Computed values

Crystal	Space group	Case	Functional	Surface energy per unit area [J/m²]
Ga2InN3	P-3m1	(10-10) surface, 8.0 Å film	PET-MAD-S 1.6 (machine-learned potential)	2.22